DFT results

## InSiS₃ (P3̄1m, no. 162), temperature: 300, grain: 100
HSE06+D3 results
largest principal value of the lattice thermal conductivity tensor at room temperature (HSE06, phonon BTE): 6.86 W/m-K
average isotopically pure lattice thermal conductivity at room temperature (BTE, HSE06): 5.52 W/m-K
τ_4ph⁻¹/τ_tot⁻¹ for heat-carrying phonons at room temperature (HSE06, Boltzmann equation): 6.3 %
MFP below which phonons contribute 50% of κ_lat at room temperature (HSE06, BTE): 95.3 nm
a-axis lattice thermal conductivity at room temperature (BTE, HSE06): 6.86 W/m-K
BTE-calculated LTC along the b axis at room temperature using HSE06: 6.86 W/m-K

## Ba₆ZrO₈ (Fm3̄m, no. 225)
HSE06 results
largest principal value of the lattice thermal conductivity tensor at room temperature (HSE06, phonon BTE): 1.67 W/m-K

## In₂AlP₃ (I4̄m2, no. 119)
HSE06 results
largest principal value of the lattice thermal conductivity tensor at room temperature (HSE06, phonon BTE): 40.48 W/m-K
increase in lattice thermal conductivity on isotopic purification at room temperature (HSE06): 0.28 %

## CaLaAl3O7 (P21)
HSE06 results
largest principal value of the lattice thermal conductivity tensor at room temperature (HSE06, phonon BTE): 1.98 W/m-K

## Cs₂Te₃ (Cmc2₁, no. 36)
HSE06 results
largest principal value of the lattice thermal conductivity tensor at room temperature (HSE06, phonon BTE): 0.29 W/m-K

## CaTa₄VO₁₂ (P1, no. 1), temperature: 300
HSE06 results
remark: without scattering by spins
largest principal value of the lattice thermal conductivity tensor at room temperature (HSE06, phonon BTE): 4.24 W/m-K
average isotopically pure lattice thermal conductivity at room temperature (BTE, HSE06): 3.56 W/m-K
a-axis lattice thermal conductivity at room temperature (BTE, HSE06): 3.92 W/m-K
BTE-calculated LTC along the b axis at room temperature using HSE06: 3.94 W/m-K
κL,c (300 K, BTE, HSE06): 2.82 W/m-K

## TiV(PO₄)₂ (C2/m, no. 12), temperature: 300
HSE06 results
remark: without scattering by spins, k-mesh untested
largest principal value of the lattice thermal conductivity tensor at room temperature (HSE06, phonon BTE): 19.92 W/m-K
average isotopically pure lattice thermal conductivity at room temperature (BTE, HSE06): 16.78 W/m-K
a-axis lattice thermal conductivity at room temperature (BTE, HSE06): 16.25 W/m-K
BTE-calculated LTC along the b axis at room temperature using HSE06: 19.92 W/m-K
κL,c (300 K, BTE, HSE06): 13.93 W/m-K

## HfVO₄ (P2/c, no. 13), temperature: 300
HSE06 results
remark: without scattering by spins
largest principal value of the lattice thermal conductivity tensor at room temperature (HSE06, phonon BTE): 9.56 W/m-K
average isotopically pure lattice thermal conductivity at room temperature (BTE, HSE06): 8.20 W/m-K
a-axis lattice thermal conductivity at room temperature (BTE, HSE06): 9.13 W/m-K
BTE-calculated LTC along the b axis at room temperature using HSE06: 6.04 W/m-K
κL,c (300 K, BTE, HSE06): 9.28 W/m-K

## Al₄SiO₈ (C2/m, no. 12)
HSE06 results
largest principal value of the lattice thermal conductivity tensor at room temperature (HSE06, phonon BTE): 42.74 W/m-K
increase in lattice thermal conductivity on isotopic purification at room temperature (HSE06): 0.23 %

## 8H-SiC (P63mc)
HSE06 results
largest principal value of the lattice thermal conductivity tensor at room temperature (HSE06, phonon BTE): 432.98 W/m-K
increase in lattice thermal conductivity on isotopic purification at room temperature (HSE06): 13.9 %

## cotunnite hafnia (Pnma, no. 62)
HSE06 results
largest principal value of the lattice thermal conductivity tensor at room temperature (HSE06, phonon BTE): 8.20 W/m-K

## Na2GeS3 (P21/c)
HSE06 results
largest principal value of the lattice thermal conductivity tensor at room temperature (HSE06, phonon BTE): 1.02 W/m-K

## marcasite ruthenium diphosphide
HSE06 results
largest principal value of the lattice thermal conductivity tensor at room temperature (HSE06, phonon BTE): 57.75 W/m-K
increase in lattice thermal conductivity on isotopic purification at room temperature (HSE06): 10.4 %

## neodymium vanadate (NdVO₄) (I4₁/amd, no. 141), temperature: 300
HSE06 results
largest principal value of the lattice thermal conductivity tensor at room temperature (HSE06, phonon BTE): 10.13 W/m-K
average isotopically pure lattice thermal conductivity at room temperature (BTE, HSE06): 8.64 W/m-K
τ_4ph⁻¹/τ_tot⁻¹ for heat-carrying phonons at room temperature (HSE06, Boltzmann equation): 6.0 %
MFP below which phonons contribute 50% of κ_lat at room temperature (HSE06, BTE): 43.0 nm
a-axis lattice thermal conductivity at room temperature (BTE, HSE06): 7.80 W/m-K
BTE-calculated LTC along the b axis at room temperature using HSE06: 7.80 W/m-K

## ilmenite magnesium metastannate
HSE06 results
largest principal value of the lattice thermal conductivity tensor at room temperature (HSE06, phonon BTE): 13.22 W/m-K

## jervisite (NaScSi₂O₆)
HSE06 results
largest principal value of the lattice thermal conductivity tensor at room temperature (HSE06, phonon BTE): 6.45 W/m-K